Crystal  Space group  Theory  Volume [Å³/atom]
BaCuF8Zn2  P-1, no. 2  r2SCAN+U  14
Eu6O12Ru  R-3, no. 148  DFT-r2SCAN  14
RbPbSmBr6  P-31c  r2SCAN+rVV10  39
V3NiP2  Pmc21  DFT-r2SCAN  12
KBiGeS3  P21/m  r2SCAN+rVV10  27
Mo4Ta3V  P4/mmm, no. 123  DFT-r2SCAN  16
MgPdY4Zn2  R-3m, no. 166  DFT-r2SCAN  23
AcPa2NpO8  I-4m2  DFT-r2SCAN  14
CaCuGe3La  Fmmm, no. 69  DFT-r2SCAN  22
Hf2O12P2S  Cc, no. 9  DFT-r2SCAN  15
Au6SnZn2  C2/m, no. 12  DFT-r2SCAN  18
BiNb2O6  C2/m, no. 12  DFT-r2SCAN  14
NbRuTa2  Fm-3m, no. 225  DFT-r2SCAN  17
Ag2Al2Zn3  C2/m, no. 12  DFT-r2SCAN  16
PbNi2GeO6  R3  r2SCAN+U  11
Cu5Zn5Ga2  R-3m  DFT-r2SCAN  14
FePdPt14  Amm2, no. 38  DFT-r2SCAN  15
KBa3US6  R-3c  r2SCAN+rVV10  29
AuTc(PO4)2  P-1  DFT-r2SCAN  13
NbRuTe2  P2_1/c, no. 14  r2SCAN+rVV10  24
CaCl4Sn  C2/m, no. 12  r2SCAN+rVV10  29
AsS3Y4  Pm-3m, no. 221  DFT-r2SCAN  22
Au3Cu4Ni  I4/mmm, no. 139  DFT-r2SCAN  14
AsBa4I2Rh  P2/m, no. 10  r2SCAN+rVV10  39